Crystal & Case & Method & Remark & Result \\
\hline
2H-MoSe2 (P63/mmc) with V on 4.17% of the Mo sites (6.7×10²⁰ cm⁻³) & bulk layered crystal, periodic array of neutral dopants, at the undoped r2SCAN+rVV10 lattice, no spin-orbit coupling & LAK on r2SCAN+rVV10 geometries & not checked against measurements & Fermi-surface band velocity as a fraction of the undoped band's, corrected for folding by the dopant superlattice 0.91; Bloch spectral weight of the unfolded band at the Fermi level E$_{F}$ 76 %; projection of the band onto V atoms at the Fermi surface 12 %; host band weight on the substitution site before doping (at the Fermi surface) 3.2 % \\
HfS$_{2}$ (P-3m1) with 2.08% of the Hf sites occupied by V (3.1×10²⁰ cm⁻³) & bulk layered crystal, periodic array of neutral dopants, at the undoped r2SCAN+rVV10 lattice, no spin-orbit coupling & LAK on r2SCAN+rVV10 geometries & not checked against measurements & v$_{doped}$/v$_{undoped}$ (conduction band velocity, supercell folding corrected, at the filling level for one electron per dopant) 0.99; conduction-band unfolding weight at the nominal Fermi energy for one electron per impurity 87 %; V character of the conduction band at the Fermi level corresponding to one electron per dopant 1.6 %; replaced-atom character of the undoped conduction band at the energy corresponding to a filling of one electron per dopant 1.7 % \\
ZnTe (F-43m) with Cl on 1.56% of the Te sites (2.8×10²⁰ cm⁻³) & periodic array of neutral dopants, at the undoped r2SCAN+rVV10 lattice, no spin-orbit coupling & TASK on r2SCAN geometries & not checked against measurements & Fermi-surface band velocity as a fraction of the undoped band's, corrected for folding by the dopant superlattice 0.98; Bloch spectral weight of the unfolded band at the Fermi level E$_{F}$ 96 %; projection of the band onto Cl atoms at the Fermi surface 1.1 %; host band weight on the substitution site before doping (at the Fermi surface) 0.7 % \\
InSb (F-43m) with Zn on 1.56% of the In sites (2.3×10²⁰ cm⁻³) & periodic array of neutral dopants, at the undoped r2SCAN+rVV10 lattice, no spin-orbit coupling & LAK on r2SCAN geometries & not checked against measurements & Fermi-surface band velocity as a fraction of the undoped band's, corrected for folding by the dopant superlattice 0.99; Bloch spectral weight of the unfolded band at the Fermi level E$_{F}$ 99 %; projection of the band onto Zn atoms at the Fermi surface 0.6 %; host band weight on the substitution site before doping (at the Fermi surface) 0.3 % \\